Computed values

Compound	Symmetry	Method	Result
monoclinic Ca3 Mo1 O6	#14	G0W0@r²SCAN	calculated G0W0 band gap to which the spectrum is shifted 4.27 eV; calculated Eg^QP (G₀W₀) 4.27 eV
rhombohedral Mg3 Mn1 Ni3 O8	#166	r²SCAN+U	total magnetic moment per atom 0.20 Bohr magnetons per atom
monoclinic indium niobate (InNbO4)	#13	HSE06+D3	total magnetic moment per atom 0.00 Bohr magnetons per atom
(101)-oriented monoclinic UFeGe surface	#11	DFT-r2SCAN	surface energy σ 1.51 J m-2